Computed values

Q: What does DFT-r2SCAN give for the scandium niobium carbide ScNb4C4 (I4/m)?
A: The shear modulus is 158 GPa and the Young's modulus is 384 GPa.